First-principles data

At the r²SCAN level, La2Pd4Cu3 (Cmce) shows a colour CIELAB (L*) of 78, a colour CIELAB (a*) of 2, a colour CIELAB (b*) of 2 and a colour CIELAB (C*) of 3.
At the r²SCAN level, HfAgAuIn (F-43m) shows a colour CIELAB (L*) of 78, a colour CIELAB (a*) of -3, a colour CIELAB (b*) of 2 and a colour CIELAB (C*) of 4.
At the r²SCAN level, La5Ge3C (P63/mcm) shows a colour CIELAB (L*) of 74, a colour CIELAB (a*) of -2, a colour CIELAB (b*) of 1 and a colour CIELAB (C*) of 3.
According to r²SCAN, YRuGa2 (Pnma) has a colour CIELAB (L*) of 76, a colour CIELAB (a*) of 0.00, a colour CIELAB (b*) of 1 and a colour CIELAB (C*) of 1.
At the r²SCAN level, Ag4Al (P213) shows a colour CIELAB (L*) of 87, a colour CIELAB (a*) of -1, a colour CIELAB (b*) of -1 and a colour CIELAB (C*) of 1.
At the r²SCAN level, ScHf2Co (Pnma) shows a colour CIELAB (L*) of 79, a colour CIELAB (a*) of -1, a colour CIELAB (b*) of 2 and a colour CIELAB (C*) of 3.
According to r²SCAN, Mg3Cu8Ag (P3m1) has a colour CIELAB (L*) of 88, a colour CIELAB (a*) of 4, a colour CIELAB (b*) of 5 and a colour CIELAB (C*) of 6.
According to r²SCAN, Sr4Mg3Ga2 (C2/m) has a colour CIELAB (L*) of 82, a colour CIELAB (a*) of -2, a colour CIELAB (b*) of 7 and a colour CIELAB (C*) of 7.
At the r²SCAN level, Pd8Cu2Sb (C2/m) shows a colour CIELAB (L*) of 82, a colour CIELAB (a*) of 0.00, a colour CIELAB (b*) of 4 and a colour CIELAB (C*) of 4.
According to r²SCAN, MoPd12Zn3 (P4/mmm) has a colour CIELAB (L*) of 82, a colour CIELAB (a*) of 3, a colour CIELAB (b*) of -1 and a colour CIELAB (C*) of 3.
At the r²SCAN level, cubic Laves phase DyAl2 shows a colour CIELAB (L*) of 84, a colour CIELAB (a*) of -3, a colour CIELAB (b*) of 5 and a colour CIELAB (C*) of 6.
According to r²SCAN, TaVW6 (P4/mmm) has a colour CIELAB (L*) of 79, a colour CIELAB (a*) of 2, a colour CIELAB (b*) of 2 and a colour CIELAB (C*) of 3.
According to r²SCAN, La3Cu6Ga5 (Immm) has a colour CIELAB (L*) of 79, a colour CIELAB (a*) of 0.00, a colour CIELAB (b*) of 1 and a colour CIELAB (C*) of 1.
According to r²SCAN, Mg3Bi (I4/mmm) has a colour CIELAB (L*) of 88, a colour CIELAB (a*) of -4, a colour CIELAB (b*) of 4 and a colour CIELAB (C*) of 6.
According to r²SCAN, Ga4Al3 (P63/m) has a colour CIELAB (L*) of 94, a colour CIELAB (a*) of 1, a colour CIELAB (b*) of -1 and a colour CIELAB (C*) of 2.
At the r²SCAN level, Sr3ZnIn (Cmcm) shows a colour CIELAB (L*) of 80, a colour CIELAB (a*) of 8, a colour CIELAB (b*) of 1 and a colour CIELAB (C*) of 8.
According to r²SCAN, CoInSn3 (C2/m) has a colour CIELAB (L*) of 86, a colour CIELAB (a*) of 0.00, a colour CIELAB (b*) of 0.00 and a colour CIELAB (C*) of 0.00.
According to r²SCAN, Zr3Ni2IrAl3 (P-62m) has a colour CIELAB (L*) of 80, a colour CIELAB (a*) of -2, a colour CIELAB (b*) of 5 and a colour CIELAB (C*) of 5.
At the r²SCAN level, RhIrIn2 (Fm-3m) shows a colour CIELAB (L*) of 75, a colour CIELAB (a*) of 0.00, a colour CIELAB (b*) of 5 and a colour CIELAB (C*) of 5.
At the r²SCAN level, Mg3Cu2Zn (P4/mmm) shows a colour CIELAB (L*) of 95, a colour CIELAB (a*) of -1, a colour CIELAB (b*) of 3 and a colour CIELAB (C*) of 3.
According to r²SCAN, K2NiF4-type Sr2RuO4 has a colour CIELAB (L*) of 50, a colour CIELAB (a*) of -10, a colour CIELAB (b*) of 1 and a colour CIELAB (C*) of 10.
According to r²SCAN, Ca2Ir3ZnSi4 (P-4m2) has a colour CIELAB (L*) of 82, a colour CIELAB (a*) of 4, a colour CIELAB (b*) of 18 and a colour CIELAB (C*) of 18.
According to r2SCAN+rVV10, Ba2AgAs3 (Fmmm) has a colour CIELAB (L*) of 71, a colour CIELAB (a*) of -3, a colour CIELAB (b*) of 3 and a colour CIELAB (C*) of 4.
According to r²SCAN, V4CuGaC2 (P-6m2) has a colour CIELAB (L*) of 76, a colour CIELAB (a*) of 0.00, a colour CIELAB (b*) of -1 and a colour CIELAB (C*) of 1.